Computed values

formula  case  theory  result
AlN in the flat-layer P6_3/mmc-type hexagonal structure (planarity imposed), with Mg on 37.5% and Mo on 12.5% of cation sites  stress-free, one quasi-random Al24Mg18Mo6N48 cell  r2SCAN+rVV10  mean Bader net atomic charge on aluminum 2.51 e; mean Bader net atomic charge on magnesium 1.70 e; mean Bader net atomic charge on molybdenum 2.20 e; mean Bader net atomic charge on nitrogen -2.17 e
Al0.67Sc0.33N in the flat-layer P6_3/mmc-type hexagonal structure (planarity imposed), with Zn on 4.17% and Si on 4.17% of cation sites  stress-free, one quasi-random Al28Sc16Si2Zn2N48 cell  r2SCAN+rVV10  mean Bader net atomic charge on aluminum 2.51 e; mean Bader net atomic charge on scandium 1.88 e; mean Bader net atomic charge on silicon 3.11 e; mean Bader net atomic charge on zinc 1.09 e; mean Bader net atomic charge on nitrogen -2.27 e
Li/Si co-doped rocksalt AlN with 12.5% Li and 25% Si on the cation sites  stress-free, one quasi-random Al30Si12Li6N48 cell  r2SCAN+rVV10  mean Bader net atomic charge on aluminum 2.54 e; mean Bader net atomic charge on lithium 0.87 e; mean Bader net atomic charge on silicon 3.15 e; mean Bader net atomic charge on nitrogen -2.48 e
Al0.75Sc0.25N in the zinc blende structure with As on 2.08% of anion sites  stress-free, one quasi-random Al36Sc12N47As cell  r2SCAN+rVV10  mean Bader net atomic charge on aluminum 2.48 e; mean Bader net atomic charge on scandium 1.87 e; mean Bader net atomic charge on nitrogen -2.33 e; mean Bader net atomic charge on arsenic -2.28 e